ωB97X-D3(BJ) gives gaseous Ir(O)H⁻ (doublet, anion of: hydridooxoiridium) a mode 1 harmonic frequency (3 modes sorted low to high) of 590 1/cm, a mode 2 harmonic frequency (3 modes sorted low to high) of 934 1/cm and a mode 3 harmonic frequency (3 modes sorted low to high) of 2117 1/cm. rev-vdW-DF2 gives the band of the umbrella of CH3 bonded to N (mixed with the antisymmetric deformation of CH3 bonded to N; 3 modes per cell) at the reacting site after the step Si-H* + Hf(NEtMe)4 → Si-Hf(NEtMe)3* + HNEtMe on hydrogen-terminated silicon (111) with one hydrogen atom on every surface atom (supercell cross-section 1.2 nm²) (remark: the product may have lower forms) an intensity-weighted band centre (harmonic) of 1402 1/cm. PBEsol at r2SCAN's lattice gives B on Al's site next to Be on Al's site in wurtzite AlN (P63mc) (charge -1, C1 symmetry, local vibrational mode: the only one, in a phonon gap) (remark: its lab check passed, but had no case like this) a harmonic vibrational frequency of 590 1/cm. DFT (PBEsol) gives a missing Se atom next to H in an interstitial position (v_Se–H_i) in 2H-tungsten diselenide (2H polytype, at the measured lattice, charge +1, C3v symmetry, local vibrational mode: the highest of 2) a harmonic vibrational frequency of 1004 1/cm. DFT (PBEsol) predicts that the band of the Si-O stretch of OH bonded to Si (mixed with the motion of the slab's own bonds; 2 modes per cell) at the reacting site before the step Hf-O-H* + SiCl4 → Hf-O-SiCl3* + HCl (earlier: HfCl4 binds at O-H and loses Cl as HCl, then H2O replaces the grafted group's Cl with OH, releasing HCl (three times)) on hydroxylated α-cristobalite SiO2(101) (single silanols, 4.9 OH/nm²) (supercell cross-section 1.6 nm²) (remark: such values missed their lab check in r2SCAN+rVV10) has an intensity-weighted band centre (harmonic) of 942 1/cm. r2SCAN meta-GGA gives H in an interstitial position next to an O self-interstitial (H_i–O_i) in monoclinic hafnium dioxide (P21/c, monoclinic) (charge -1, C1 symmetry, local vibrational mode: the 2nd highest of 3, a bend or wag of H across its bond to O) a harmonic vibrational frequency of 1021 1/cm and a harmonic LVM frequency with the defect's ¹⁶O replaced by ¹⁸O of 1020 1/cm. DFT (PBEsol) gives the band of the O-H stretch of hydrogen-bonded OH bonded to Ga (2 modes per cell) on hydroxylated (010) face of β-phase Ga2O3 with singly coordinated OH at 5.8 nm⁻² and bridging OH at 5.8 nm⁻² (supercell cross-section 1.4 nm²) (remark: such values missed their lab check in r2SCAN+rVV10) an intensity-weighted band centre (harmonic) of 3252 1/cm. ωB97X-D3(BJ) predicts that gaseous RhCl3⁻ (quartet, anion of: rhodium trichloride) (remark: a ground state's spin is unsure) has a mode 1 harmonic frequency (6 modes sorted low to high) of 73 1/cm, a mode 2 harmonic frequency (6 modes sorted low to high) of 73 1/cm, a mode 3 harmonic frequency (6 modes sorted low to high) of 82 1/cm, a mode 4 harmonic frequency (6 modes sorted low to high) of 296 1/cm, a mode 5 harmonic frequency (6 modes sorted low to high) of 318 1/cm and a mode 6 harmonic frequency (6 modes sorted low to high) of 318 1/cm. DFT (PBEsol) predicts that the band of the umbrella of CH3 bonded to Si (3 modes per cell) at the reacting site after the step O-H* + SiMe3(NMe2) → O-SiMe3* + HNMe2 on Ge(100)-(2×1), with one OH and one H on each dimer, and every OH on the same side of the row (1.3 nm² cell) (remark: the product may have lower forms) has an intensity-weighted band centre (harmonic) of 1210 1/cm. r2SCAN meta-GGA gives Si replacing Ga next to H in an interstitial position (Si_Ga–H_i) in wurtzite gallium(III) nitride (charge 0, Cs symmetry, local vibrational mode: the highest of 11, mainly a stretch of Si-H) a harmonic vibrational frequency of 1764 1/cm and a harmonic frequency with the defect's H replaced by D of 1266 1/cm. rev-vdW-DF2 gives the band of the bend of OH bonded to two Al (the 3rd highest in wavenumber of 3 such; one mode per cell) at the reacting site before the step O-H* + SiCl4 → O-SiCl3* + HCl on hydroxylated α-Al2O3(0001) surface with 15.3 bridging OH groups per nm² (supercell cross-section 1.4 nm²) (remark: such values missed their lab check in r2SCAN+rVV10; less sure, as it couples to atoms that were held) a harmonic frequency of 749 1/cm. r2SCAN meta-GGA predicts that Mg on Zn's site next to interstitial H in wurtzite ZnO (P63mc) (charge +1, Cs symmetry, local vibrational mode: the 2nd highest of 7 found about its light atoms, a bend or wag of H across its bond to O) has a harmonic vibrational frequency of 663 1/cm and a harmonic wavenumber after ¹⁶O → ¹⁸O isotopic substitution of one oxygen atom 0.97 Å from the defect's hydrogen of 659 1/cm. DFT (PBEsol) predicts that the band of the antisymmetric Si-N stretch of N bonded to Hf and two Si (mixed with the Hf-N stretch of N bonded to Hf and two Si; one mode per cell) at the reacting site after the step Hf(NEtMe)4 → Hf(NEtMe)3* + NEtMe* on adsorbate-free β-Si3N4(0001) surface (supercell cross-section 1.5 nm²) (remark: such values missed their lab check in r2SCAN+rVV10; the product may have lower forms) has a harmonic frequency of 929 1/cm. HSE06 at r2SCAN's lattice predicts that antisite C on the Si sublattice next to H in an interstitial position (C_Si–H_i) in 4H-silicon carbide (P63mc, hexagonal) (4H polytype, charge 0, Cs symmetry, local vibrational mode: the highest of 5, mainly a stretch of C-H) (remark: rough, as the stretch pulls hard on its neighbours) has a harmonic vibrational frequency of 2892 1/cm. PBEsol at r2SCAN's lattice gives H in an interstitial position next to H in an interstitial position (H_i–H_i) in monoclinic zirconium oxide (charge 0, C1 symmetry, local vibrational mode: the 3rd highest of 4, a rattling of H2 mixed with its rotation, which is far from harmonic) a harmonic vibrational frequency of 1028 1/cm. DFT (PBEsol) predicts that the band of the in-plane vibration of H bonded to three Cu (the higher in wavenumber of 2 such; one mode per cell) at the reacting site after the step aniline → NHPh* + H* (aniline dissociates at a bond to H) on uncovered (111) face of copper (supercell cross-section 0.9 nm²) (remark: such values missed their lab check in r2SCAN+rVV10; the product may have lower forms) has a harmonic frequency of 856 1/cm.